First-principles data

## Y₂Rh₂Sn₃ intermetallic (No. 12)
DFT-r2SCAN results
rigidity modulus: 46.1 GPa
Young's modulus E: 121 GPa
transverse contraction ratio: 0.31
calculated density: 8.11 g/cm³
B: 107 GPa
universal anisotropy index A^U: 0.64